Calculated properties

DFT (r2SCAN) predicts that PtCuAl4 (space group I422) has an average DOS within approximately ±0.4 eV of the Fermi level of 0.344 states/eV per atom.
DFT-PBEsol predicts that a neutral Li vacancy (next to 4 Au and 4 Li) in Li3Au (space group Fm-3m) (simulation box of 32 atoms) has an average DOS within approximately ±0.4 eV of the Fermi level of 0.318 states/eV per atom.
DFT (r2SCAN) predicts that CaCuP (space group P63/mmc) has an average DOS within approximately ±0.4 eV of the Fermi level of 0.165 states/eV per atom.
DFT (LDA) predicts that ZnAl6 (space group R-3m) has an average DOS within approximately ±0.4 eV of the Fermi level of 0.354 states/eV per atom.
DFT-PBE predicts that As substituting for Si in Mo6AlSi (space group Pm-3) (1 in 4) has an average DOS within approximately ±0.4 eV of the Fermi level of 0.490 states/eV per atom.
DFT (LDA) gives Hf2TiCN2 (space group P3m1) an average DOS within approximately ±0.4 eV of the Fermi level of 0.290 states/eV per atom.
DFT-PBEsol gives ZrTiCSe (space group R3m) an average DOS within approximately ±0.4 eV of the Fermi level of 0.375 states/eV per atom.
DFT-PBEsol predicts that a Ti atom occupying a Hf lattice site in HfZr3C4 (space group Cmmm) ((110)-oriented, in-plane biaxial strain of -2.4%, 1 of 4 sites doped) has an average DOS within approximately ±0.4 eV of the Fermi level of 0.152 states/eV per atom.
DFT-PBEsol gives Sr2CaReS6 (space group I4/m) (remark: doubtful: the average over energy may be far from the value at the Fermi level itself, and can even change the other way) an average DOS within approximately ±0.4 eV of the Fermi level of 0.548 states/eV per atom.
r2SCAN+rVV10 predicts that Ni2Cu3Ag (space group Amm2) (remark: doubtful) has an average DOS within approximately ±0.4 eV of the Fermi level of 0.690 states/eV per atom.
DFT-PBE gives MgHfP2 (space group R-3m) an average DOS within approximately ±0.4 eV of the Fermi level of 0.174 states/eV per atom.
DFT-PBE predicts that a neutral Si vacancy in TiSiGe (space group P2/c) (simulation box of 24 atoms) has an average DOS within approximately ±0.4 eV of the Fermi level of 0.518 states/eV per atom.
DFT (r2SCAN) predicts that Mg substituting for Ti (site 2 of 2) in Ti3MoSi8 (space group C2) (1 in 15) has an average DOS within approximately ±0.4 eV of the Fermi level of 0.356 states/eV per atom.
DFT (r2SCAN) gives a neutral N vacancy in titanium(III) nitride (space group P63/mmc) (simulation box of 48 atoms) an average DOS within approximately ±0.4 eV of the Fermi level of 0.365 states/eV per atom.
DFT (r2SCAN) gives a F atom occupying an O lattice site (next to 2 Fe) in barium ferroniobate (space group P4/mmm) (F doping level: 16.7%) (remark: not the ground state) an average DOS within approximately ±0.4 eV of the Fermi level of 0.144 states/eV per atom, a spin polarisation of the electronic states near the Fermi level of -75.39 %, a net magnetic moment of the simulation cell (spin only) of 4.224 μB and a max. atomic spin moment ms of 3.723 μB.
DFT-PBEsol predicts that a Sc atom occupying a Zr lattice site (site 1 of 2) in Zr3Ag (space group P4/mmm) (4.17% Sc-doped, under -1% (001) epitaxial strain) has an average DOS within approximately ±0.4 eV of the Fermi level of 1.239 states/eV per atom.
DFT-PBEsol gives VNiSi (space group F-43m) (remark: doubtful) an average DOS within approximately ±0.4 eV of the Fermi level of 1.001 states/eV per atom and a spin polarisation of the electronic states near the Fermi level of 62.49 %.
LAK predicts that Sb substituting for C in SnCSi6 (space group R3m) (1 in 4) has an average DOS within approximately ±0.4 eV of the Fermi level of 0.110 states/eV per atom.
DFT-PBE gives a Ga atom occupying a Nb lattice site in a sheet of NbMoSe4 (Ga doping level: 25%) an average DOS within approximately ±0.4 eV of the Fermi level of 0.471 states/eV per atom.
DFT-PBEsol predicts that Hf2Nb2C2PN (space group I4/mmm) has an average DOS within approximately ±0.4 eV of the Fermi level of 0.400 states/eV per atom.
DFT-PBEsol gives neutral interstitial C in Ti4C3N (space group Pm-3m) (simulation box of 32 atoms) an average DOS within approximately ±0.4 eV of the Fermi level of 0.257 states/eV per atom.
DFT-PBE gives a S atom occupying a P lattice site in Y2PCl3 (space group P4/mmm) (on 1 of 4 sublattice sites) an average DOS within approximately ±0.4 eV of the Fermi level of 0.152 states/eV per atom.
rSCAN predicts that Bi substituting for Zr (site 2 of 2) in HfZr2TiN4 (space group Pmm2) (25% Bi) has an average DOS within approximately ±0.4 eV of the Fermi level of 0.385 states/eV per atom.
DFT (r2SCAN) predicts that GeSi3C3Sn (space group Pm) has an average DOS within approximately ±0.4 eV of the Fermi level of 0.070 states/eV per atom.
rev-vdW-DF2 gives beta-Bi2Pd ((001) biaxial strain, ε∥ = -1.2%) an average DOS within approximately ±0.4 eV of the Fermi level of 0.423 states/eV per atom.
DFT (LDA) gives a Ba atom occupying a Rb lattice site in RbAgF3 (space group I4/mcm) (on 1 of 6 sublattice sites) an average DOS within approximately ±0.4 eV of the Fermi level of 0.298 states/eV per atom.
optB88-vdW predicts that a neutral N vacancy in TiHfCN (space group R3m) (simulation box of 28 atoms) has an average DOS within approximately ±0.4 eV of the Fermi level of 0.276 states/eV per atom.
DFT-PBE predicts that ZrTiV2Co4Si4 (space group Pm) has an average DOS within approximately ±0.4 eV of the Fermi level of 0.818 states/eV per atom and a formation energy referenced to the Pmn21 phases of TiVCo2Si2 and ZrVCo2Si2 of 2.899 meV atom⁻¹.
DFT-PBEsol gives C14 Mg2Y (space group P63/mmc) an average DOS within approximately ±0.4 eV of the Fermi level of 1.097 states/eV per atom.
optB88-vdW gives neutral Zr on the Mo site in ZrMo2 (space group I41/amd) (24-atom simulation cell, -0.8% equibiaxial strain parallel to (001)) an average DOS within approximately ±0.4 eV of the Fermi level of 0.701 states/eV per atom.
MS2 gives BiSbMnFeO6 (space group R3) (remark: doubtful: the run may have ended in a false, metastable or unconverged electronic or spin state) an average DOS within approximately ±0.4 eV of the Fermi level of 0.435 states/eV per atom, a spin polarisation of the electronic states near the Fermi level of -20.53 % and a max. atomic spin moment ms of 3.054 μB.
WC predicts that Y4InCu3 (space group Im-3m) has an average DOS within approximately ±0.4 eV of the Fermi level of 0.863 states/eV per atom.